Computed values

Cs2Pt3S2Se2 in Fmm2, +2% biaxial strain in the (001) plane; r²SCAN; calculated direct band gap: 1.784 eV
InBNP in P-6m2, at 1 GPa; HSE06@PBE; calculated direct band gap: 1.315 eV
La2YTaO7 in Cmmm, at 5 GPa; HSE06@PBE; calculated direct band gap: 4.790 eV
LN-type zinc metatitanate; PBEsol0; calculated direct band gap: 5.319 eV [expt.: ZnTiO3 (R-3): band gap 3.1 eV]